Simulation summary

NH3 adsorbed on a full inhibitor layer of (dimethylamino)trimethylsilane (bound by SiMe3(NMe2) → SiC5H14N* + ½ H2; 2.0 per nm²) on bare W(110) surface (slab cell with a surface area of 1.48 nm²) was studied in rev-vdW-DF2//r²SCAN+rVV10 (remark: r2SCAN+rVV10 missed its lab check on layers' densities and losses; includes a rearrangement of the surface), where its molecular E_ads, negative for exothermic adsorption equals -0.32 eV.
Hf migration by the interstitial mechanism in wurtzite AlN (P63mc) (path: the lowest for long-range travel within one plane, charge +2) was studied in DFT-PBEsol (remark: a rival form or path lies close; not checked against measurements), where its lowest principal value of the migration dipole tensor, P_saddle − ⟨P_ground⟩ with the ground state averaged over its orientations (positive when it dilates the lattice) equals -7.6 eV, its middle eigenvalue of ΔP = P_saddle − ⟨P_ground state⟩, with ⟨ ⟩ the average over orientations (positive for lattice expansion) equals 0.6 eV and its maximum eigenvalue of the elastic dipole difference P_saddle − ⟨Pgs⟩, with ⟨ ⟩ the average over orientations (positive = expansive) equals 7.1 eV.
the reaction MoO2(NH3)Cl* → MoO2(HCl)(NH2)* on Mo/N-terminated β-Mo2N(001) was studied in r²SCAN+rVV10//rev-vdW-DF2 (remark: this method puts whole depositions too far uphill; a bond is so stretched that an adsorbate may be little more than its pieces), where its ΔE of reaction with adsorbates at infinite separation equals 1.58 eV.
Within LAK on r²SCAN geometries, an O atom (neighbours In at 2.12 Å (which has 5 O), In at 2.24 Å (6 O), In at 2.26 Å (5 O), In at 2.30 Å (6 O); 6.18 Å from the defect) at an O vacancy holding one H (charge 0; as H on metal; the missing O was bonded to 2 In and 2 Zn; nearest metals In at 2.0 Å, Zn at 2.1 Å, In at 2.2 Å, Zn at 2.3 Å and Zn at 3.0 Å) in amorphous In-Zn oxide (In:Zn = 1:1) (remark: a learned potential made the glass; it may ionize in a larger cell; this form is never the stable one in HSE06) is found to have a spin-up minus spin-down s-electron count in the atomic PAW sphere of 0.006 electrons and a p spin population ρp inside the atom's PAW sphere of 0.062 electrons.
Within r²SCAN+rVV10, the wurtzite polymorph of ZnO ((0001) film, +1% biaxial strain, single-domain) (remark: not checked against measurements) is found to have a C11 of 209 GPa, a C12 of 129 GPa, a C13 of 114 GPa, a C33 of 202 GPa and a C44 of 39 GPa.
hydrogen adatom on hydrogen-precovered molybdenum (321) (10.8 × 10¹⁴ preadsorbed atoms/cm²) (lateral cell area: 1.11 nm²) was studied in rev-vdW-DF2 (remark: this method missed its lab check on clean surfaces), where its energy of formation from H2(g) equals -0.39 eV and its E_ads − E_ads(clean surface), positive if weaker equals 0.38 eV.
A Ga atom (bonded to 5 O; to 4 O without the defect; 2.41 Å from the defect) at an O vacancy holding two H (charge +2; as one H on metal and a hydroxyl; the missing O was bonded to 1 In, 1 Ga and 2 Zn; nearest metals In at 1.8 Å, Zn at 2.0 Å, Zn at 2.2 Å, Ga at 2.4 Å and Zn at 3.6 Å) in amorphous mixed oxide of indium, gallium and zinc in the atomic proportions 2:1:1 was studied in DFT-r2SCAN (remark: such values missed their lab check; a learned potential made the glass), where its ⁷¹Ga NMR quadrupolar coupling parameter C_Q equals 17.6 MHz and its EFG tensor asymmetry equals 0.62.
the reaction LaOCl(g) + e⁻ → LaCl⁺(g) + O(g) + 2e⁻ was studied in PBE0-D3(BJ)//ωB97X-D3(BJ) (remark: not checked against measurements), where its thermochemical onset at 0 K equals 13.13 eV.
Within ωB97X-D3(BJ), the gas-phase ligand exchange MoOF4 + SiH2Cl2 → MoH(O)F3 + SiHCl2F is found to have a ΔS‡ (298 K, 1 bar, singlet path, vs. separated reactants) of -169.4 J/(mol K) and a zero-point energy of the singlet transition state relative to the separated reactants of 5.2 kJ/mol.
Within rev-vdW-DF2, the reaction Ru(CH3NC(CH3)NCH2)* → Ru* + CH3NC(CH3)NCH2* on Al-terminated RuAl(100) (remark: this method missed its lab check) is found to have a barrier height from the adsorbed reactant to the transition state of 1.37 eV.
The initial uptake of Mo(C6H6)2 after the inhibitor aniline (100 Pa; a full layer wherever it stays) on bare molybdenum(110) versus amorphous SiO2, OH coverage 4.1 nm⁻² (partial pressure of the precursor: 10 Pa) was studied in transition-state theory on optB88-vdW//r²SCAN+rVV10 (no better than guessing on published processes) (remark: r2SCAN+rVV10 missed its lab check on sticking probabilities; first steps on ideal surfaces, not a film's selectivity; one patch of a glass that a learned potential made; the limits are for a further step that takes 1 s or no time; the slab has a lower form; this approach missed its lab check on selectivity; uptake on Mo(110) is rough; uptake on SiO2 may be too low), where its lower bound on log10 of the ratio of uptake rates, Mo(110) to SiO2, at 150 °C equals -14.9, its lower bound on log10 of the ratio of uptake rates, Mo(110) to SiO2, at 250 °C equals -12.5, its lower bound on log10 of the ratio of uptake rates, Mo(110) to SiO2, at 350 °C equals -10.7, its upper bound for the uptake rate on Mo(110) relative to that on SiO2, as log10, at 150 °C equals -11.6, its upper bound for the uptake rate on Mo(110) relative to that on SiO2, as log10, at 250 °C equals -6.8 and its upper bound for the uptake rate on Mo(110) relative to that on SiO2, as log10, at 350 °C equals -3.6.
The reaction O-H* + SiH3(nBu) → O-SiH2(nBu)* + H2 (SiH3(nBu) = butylsilane) on methylated amorphous SiO2 with 2.8 × 10¹⁴ Si-CH3/cm² and 1.4 × 10¹⁴ OH/cm² (SiOCH model) (slab cell with a surface area of 1.45 nm²) was studied in r²SCAN+rVV10 (remark: not checked against measurements; one patch of a glass that a learned potential made; the slab may have a lower form), where its ΔE_rxn (separated reactants → adsorbed products) equals -1.37 eV, its ΔE, separated reactants → separated products equals -1.33 eV and its by-product desorption energy equals 0.05 eV.